Computed values

At the HSE06 level, Rb2B2Se7 (C2/c) shows a theoretical Eg^dir of 2.90 eV and a theoretical energy gap including spin-orbit interaction of 2.81 eV.